crystal & space group & system & theory & remark & result \\
\hline
sphalerite-type cadmium telluride & - & substitutional lithium on the cadmium site (Li$_{Cd}$), 1 of 16 replaced & r2SCAN & - & lattice constant a 6.538 Å; mean distance from the doped site to its 4 nearest neighbours 2.741 Å; change in volume per atom -1.143 % \\
zinc silicon nitride (ZnSiN$_{2}$) & P3m1 & - & PBEsol & - & elastic Debye temperature 670.8 K \\
Ti5C2N3 & C2/m & (100) surface, 4.4 Å film & PBEsol & - & computed band gap 0.00 eV \\
ordered CGe$_{0.5}$Si$_{2.5}$ (010) surface & Cm & film thickness 14.2 Å & LDA & - & work function 4.69 eV \\
GaAlSe$_{3}$ & Cc & - & PBEsol & - & hole mass (harmonic mean over directions) 0.401 m_e; shear modulus (Hill average) 21.66 GPa; Young's modulus (Hill average) 53.51 GPa; Poisson's ratio (Hill average) 0.235; longitudinal speed of sound in a polycrystal 3.711 km/s; transverse speed of sound in a polycrystal 2.183 km/s \\
SrBi2O6 & P-31m & (11-20) surface, 5.6 Å film & HSE06 & - & computed smallest direct gap 2.420 eV \\
AlTaO4 & I41md & (110) surface, 4.6 Å film & PBE & - & electron affinity 4.13 eV \\
rock-salt CsCl & Fm-3m & Te substituting for Cl, 1 in 16 & PBE & doubtful & largest spin moment on one atom 0.424 μB \\